{"formula": "Au (gold)", "case": "(111)-cut slab, ca. 13 Å thick", "xc": "r2SCAN meta-GGA", "D(E) averaged from about 0.2 eV below to about 0.2 eV above E_F [states/eV per atom]": 0.246}